Simulation summary

According to r2SCAN+SOC, the Ag-Sn-Bi compound Ag4SnBi (space group F-43m) has a density of states within about 0.4 eV of the Fermi level of 0.340 states/eV per atom.
At the HSE06 hybrid DFT level, a neutral vacancy on the scandium sublattice in scandium copper zinc silicide Sc3CuZn3Si2 (space group P31m) (27-atom cell, chemical potentials of the pure elements) (remark: doubtful: it includes the strain energy of another functional's geometry) shows a formation energy of 3.60 eV.
According to OFR2, nitrogen substituting for oxygen (site 2 of 3) in Ti8CO4 (space group P-4m2) (1 in every 8 substituted) has a density of states within about 0.4 eV of the Fermi level of 0.659 states/eV per atom.
According to HSEsol, the (101) facet of Rh-Au-In compound RhAuIn4 (space group P4/mmm) (11.1 Å thick film) has a density of states within about 0.2 eV of the Fermi level of 0.420 states/eV per atom.
According to r2SCAN meta-GGA, a neutral vacancy on the zinc sublattice in titanium zinc oxide Ti3ZnO (space group Cmcm) (30-atom simulation cell) has a mean outward shift of the defect site's first shell of neighbours of -0.045 Å and a largest shift of a host atom of 0.081 Å.
At the r2SCAN meta-GGA level, manganese substituting for lithium in LiBaBO3 (space group P2_1/c) (1 in every 4 substituted) shows a net spin moment of the cell of 4 μB and a largest spin moment on one atom of 3.785 μB.
At the LDA+U level, bismuth substituting for copper in Na3Cu2SbO6 (space group C2/m) (1 in every 6 substituted) (remark: not the ground state) shows a net spin moment of the cell of 4 μB and a largest spin moment on one atom of 0.592 μB.
At the HSE06 hybrid DFT level, the (110) surface of CaLaPdAu (space group F-43m) (12.7 Å film) (remark: doubtful) shows a density of states within about 0.2 eV of the Fermi level of 0.617 states/eV per atom.